DFT results

- Ge1 Sn3 Te4 in No. 160, temperature: 300: DFT (PBEsol) phonon thermal conductivity κph in the best heat-conducting direction at 300 K (Boltzmann transport, PBEsol functional) 1.82 W m⁻¹ K⁻¹, directionally averaged isotopically pure lattice thermal conductivity κ_lat at 300 K from the Boltzmann transport equation with the PBEsol functional 1.82 W m⁻¹ K⁻¹, four-phonon scattering fraction for heat-carrying phonons at 300 K (BTE, PBEsol) 20.2 %, thermal-conductivity-weighted median phonon mean free path Λ50 at 300 K (Boltzmann transport, PBEsol) 5.2 nm, phonon thermal conductivity in the a direction at 300 K from the BTE with PBEsol force constants 1.82 W m⁻¹ K⁻¹, κL along b at 300 K (BTE, PBEsol) 1.82 W m⁻¹ K⁻¹
- GeSi2 in R-3: HSE06+D3 V/N 19.8 Å³/atom